Calculations on a Ga atom (bonded to 5 O; to 4 O without the defect; 2.50 Å from the defect) at an O vacancy (charge +2; the missing O was bonded to 3 Ga; nearest metals Ga at 1.7 Å, Ga at 2.1 Å, Ga at 2.2 Å, Ga at 2.5 Å and Ga at 3.3 Å) in non-crystalline In-Ga oxide of metal composition In:Ga = 1:5 with LAK on r2SCAN geometries (remark: such values missed their lab check; a learned potential made the glass) yield a ⁷¹Ga C_Q of -10.4 MHz. With r2SCAN + harmonic transition-state theory, we obtain for an O dangling bond (backed by one Si) near the interface of SiO2 on the polar faces of 4H-SiC (3.3 Å into the amorphous SiO2 from interface 1, the Si face, (0001), of 4H-SiC against SiO2, total charge +1, reaction: among the atoms of O-H + H on an anion, a step that breaks Si-C, O-H and O-H and forms C-H and O-H) (remark: one path at one site in one model; a more direct path may be much lower; an end point may not be fully relaxed; more than one step, with one saddle converged; only H's modes are counted; no tunnelling; the same calculation in HSE06 missed its lab check) a ratio of forward rate constants for H and D, k_f(H)/k_f(D), at 125 °C of 4.0 and a ratio of forward rate constants for H and D, k_f(H)/k_f(D), at 400 °C of 2.3. Calculations on the aqueous cleavage of the Sc-N bond of Sc(OH)F(H2O)-NHSc(OH)2(H2O) (a cluster model of ScN) by H2O2 (keeping its O-O bond) (3 further explicit waters, etchant at 1 mol/L, an alternative to the lowest path found, a path on which the metal first binds the new group) with r2SCAN-D4/SMD//B3LYP-D4 (remark: this method missed its lab check; the metal has fewer neighbors than in many solids, so may react far more easily than its film; the metal may hold too few waters; ωB97M-V's barriers on metals are below measured ones; forms with a further bridge, which can be much lower, were left out) yield a Gibbs free energy barrier at 25 °C (largest rise from the reactants or any preceding minimum) of 41.9 kJ/mol. With r2SCAN, we obtain for the Cl_i-Se_Si associate in diamond cubic silicon (Fd-3m) (charge 0, Cs symmetry) a Cl–Si bond length at the defect (64-site supercell, single k-point) of 2.064 angstrom and a net integrated spin magnetization of 1 μ_B. With r2SCAN, we obtain for an atom of tungsten replacing aluminum at the coincidence interface joining the (110) face of NiAl to the (0001) face of ruthenium (most stable site, one solute atom per 0.93 nm², matched at 8:15 surface cells, rotated by 30°, Ru strained by -0.2% and -2.2%) (remark: an idealized interface, with no sites tried inside the Ru) a r_min(W–Ru) measured from the solute of 2.38 angstrom, a r_min(W–Ni) measured from the solute of 2.46 angstrom, a r_min(W–Al) measured from the solute of 2.81 angstrom, a W solute charge from Bader analysis of 0.62 e and a Voronoi atomic volume of segregated W of 12.8 Å^3. Calculations on the reaction Se-Se + H2O → Se-OH + H-Se of one molecule with one Se-Se bond in amorphous phase of As2Se3 (at one 2.36 Å bond picked for a low product, with the attacked Se bonded to 1 Se and 1 As, and the leaving Se to 1 Se and 1 As at an angle of 108° to the bond, with the molecule beside it, before it reacts) with r2SCAN+rVV10 (remark: a learned potential made the glass) yield a separation between the attacked Se and the departing Se of 2.36 angstrom, a separation between the Se under attack and the incoming molecule's O of 4.18 angstrom, a d(O_molecule–H_transferred) of 0.97 angstrom and a distance between the leaving-group selenium and the transferring hydrogen of 5.54 angstrom. Calculations on SiH2Cl2* → SiHCl2* + H* on Si-terminated IrSi(011) (b < a < c) with 10.2 F nm⁻² preadsorbed (1.57 nm² cell) with rev-vdW-DF2 (remark: this method missed its lab check on clean surfaces' barriers; the surface itself rearranges; the layer rearranges into a lower form than its reference; an adsorbed state may be short-lived; it may split as it lands; the layer has a lower arrangement that the search missed; counts from the reactant's rearranged layer; the search may have missed a lower arrangement of the layer; may include a further rebuilding of the surface) yield a barrier height from the adsorbed reactant to the transition state of 0.44 eV. With r2SCAN+rVV10, we obtain for WF6/GaP(110), clean surface (coverage 0.80 per nm², intact) (remark: this method missed its lab check) an adsorbate binding energy E_b (more negative = stronger binding) of -0.76 eV. Calculations on S_O in baddeleyite (zirconia) (charge -1, spin 1/2, on the O site with 3 Zr at a mean 2.09 Å, about C1 symmetry, nucleus: Zr with 7 O at 2.06 to 2.30 Å, 5.63 Å from the atom with the most spin) with DD-PBE0 on HSE06 geometries (remark: hardly checked against measurements for such a metal; much of the isotropic part may be the PAW potential's error; the isotropic part is numerically unsure by about 3 MHz; the orbital term is left out, and may be large; the isotropic part lacks core polarization) yield an isotropic component of the ⁹¹Zr hyperfine tensor of -5.21 MHz. With RPBE//rev-vdW-DF2, we obtain for the reaction CH3N* → CH3* + N* on Al/Cu-terminated θ-CuAl2(101) a barrier height from the adsorbed reactant to the transition state of 2.20 eV. With RPBE at r2SCAN's lattice, we obtain for C on O's site next to Ge on Ga's site in beta-Ga2O3 (C2/m) (charge 0, at a 3-fold site of O and a 4-fold site of Ga, C1 symmetry, local vibrational mode: the highest of 2, mainly a stretch of Ge-C) (remark: its lab check passed, but had no case like this) a harmonic frequency of 900 cm⁻¹. Calculations on a surface Ti atom (bonded to 5 N, and to Si of the adsorbate; 0.1 Å below the adsorbate-free surface's top heavy atom; one of 2 alike) beside the adsorbed product of the step Si2Cl6 → SiCl3* + SiCl3* (SiCl3 = trichlorosilyl) on bare TiN(100) (coverage 0.86 per nm²) with PBEsol ΔSCF on r2SCAN+rVV10 geometries (remark: its lab check passed, but had no case like this; its calibration, in a metal, may not carry over; the product may have lower forms) yield an E_B(Ti 2p3/2) (E_F = 0, calibrated to one experimental line) of 454.73 eV. Calculations on Rh on Hf's site in monoclinic HfO2 (P21/c) (charge +2, spin 3/2, about C1 symmetry, nucleus: Hf with 7 O at 2.02 to 2.27 Å, 3.88 Å from the atom with the most spin) with DD-PBE0 on HSE06 geometries (remark: a lower, rearranged state exists) yield a N↑ − N↓ in the atom's Voronoi cell of -0.009 electrons. With RPBE//rev-vdW-DF2, we obtain for CHCCCHCHCC on Rh(100) (remark: the same calculation in rev-vdW-DF2 missed its lab check) a formation energy with CH4(g) and H2(g) as reference states of 9.50 eV. Calculations on the reaction Pt(cod)* + O* → Pt(cyclo[CH2CH2CHCHCH2CHCHCH])* + OH* on Pt(111) (cod: 1,5-cyclooctadiene) with r2SCAN+rVV10//rev-vdW-DF2 (remark: this method puts whole depositions too far uphill) yield a Δ_rE for separately adsorbed species of 0.22 eV. With PBE0-D3(BJ)/SMD//B3LYP-D4, we obtain for the aqueous cleavage of the Ge-O bond of Ge(OH)3-OGe(OH)3 (a cluster model of GeO2) by oxalic acid (3 further explicit waters, etchant at 1 mol/L, an alternative to the lowest path found, associative path) (remark: this method missed its lab check) a Gibbs free energy barrier at 25 °C (largest rise from the reactants or any preceding minimum) of 49.3 kJ/mol. Calculations on the Si-N bond-breaking step in wet etching of SiCN (modeled by the SiF3-N(CH3)2 cluster) by liquid water (3 further explicit waters, in pure water, associative path) with DLPNO-CCSD(T)/CBS//B3LYP-D4 plus ωB97M-V/SMD solvation (remark: this method missed its lab check; ωB97M-V's Si-N barriers are far below those from measured etch rates) yield a Gibbs free energy barrier at 25 °C (largest rise from the reactants or any preceding minimum) of 46.1 kJ/mol and a decadic logarithm of the Eyring–Polanyi rate per bond in s⁻¹ at 25 °C in neat water of 4.7. With r2SCAN, we obtain for a Zn atom (bonded to 4 O; 3.51 Å from the defect) at an O vacancy (charge +2; the missing O was bonded to 2 Ga and 1 Zn; nearest metals Ga at 2.3 Å, Zn at 2.3 Å, Ga at 2.4 Å, Ga at 3.1 Å and Ga at 3.4 Å) in amorphous Ga-Zn oxide (Ga:Zn = 2:1) (remark: not checked against measurements; a learned potential made the glass; without the cell's charged background, about 0.2 eV higher per unit of positive charge; with the core hole its sign may differ) a Zn 1s binding energy shift without final-state effects, relative to the Zn average in the defect-free film of 0.08 eV and a Zn 1s binding energy shift in the initial-state approximation, relative to the same atom without the defect of 0.12 eV. Calculations on an O atom (bonded to 2 Ga and 2 Zn at 1.96 to 2.07 Å) in amorphous indium gallium zinc oxide with an atomic ratio of In:Ga:Zn = 1:1:2 (defect-free, quenched sample 7) with LAK on r2SCAN geometries (remark: such values missed their lab check; a learned potential made the glass) yield a ¹⁷O quadrupole coupling C_Q (eQV_zz/h) of 3.17 MHz. Calculations on the surface species SiI3N(C(CH3)(NCH3))(CH3) on mixed-terminated (Co/Si) CoSi2(110) with RPBE//rev-vdW-DF2 (remark: the same calculation in rev-vdW-DF2 missed its lab check; a lower, chelated state may have been missed; some starts fell apart, so it may be short-lived) yield an adsorption energy ΔE_ads (exothermic negative) of 1.33 eV and a formation energy, gas references CH4, NH3, SiH4, HI and H2 of 4.64 eV. With rev-vdW-DF2, we obtain for Mo(PhEt)2 adsorbed on Mo(321) precovered with 0.6 PhEt per nm² (1.67 nm² cell, PhEt: ethylbenzene) (remark: an adsorbate's ring lies on the surface, and has nearly left its metal) an adsorbate net charge from Bader charge analysis of -1.73 e, a Δφ on adsorption of -0.56 eV and a largest harmonic frequency of the adsorbed species of 3096 cm⁻¹. With r2SCAN, we obtain for F interstitial in an amorphous In-Ga mixed oxide (In:Ga = 1:1 by moles of metal) (charge -1, as a fluoride ion, with F bonded to Ga at 2.00 Å, Ga at 2.13 Å, In at 2.31 Å) (remark: a learned potential made the glass) a largest harmonic vibrational wavenumber with only the defect atoms free to move of 392 cm⁻¹ and a QTAIM charge of that F atom of -0.80 e. Calculations on TiBr4 on the Al-terminated (110) surface of γ-TiAl bearing 8.8 H atoms per nm² (1.37 nm² cell) with rev-vdW-DF2 yield a d_min(Ti_ads-Ti_surf) of 2.85 angstrom, a minimum bond length from adsorbed-species titanium to surface aluminum of 2.90 angstrom, a minimum bond length from adsorbed-species bromine to surface aluminum of 2.49 angstrom and a longest intra-adsorbate Ti-Br bond length of 2.64 angstrom. Calculations on wurtzite-structure AlN containing 16.7 at.% zinc and 16.7 at.% hafnium relative to total cations ((0001) film at -1% biaxial strain, one quasi-random Al32Zn8Hf8N48 cell, uniform polarization reversal through the layered hexagonal structure) with r2SCAN+rVV10 (remark: not checked against measurements) yield an activation barrier for ferroelectric switching of 383.6 meV per formula unit, a total energy change on polarization reversal with the dopant configuration frozen of -8.2 meV per formula unit and a spontaneous polarisation along c, taken as half the switched charge of 126.2 μC/cm².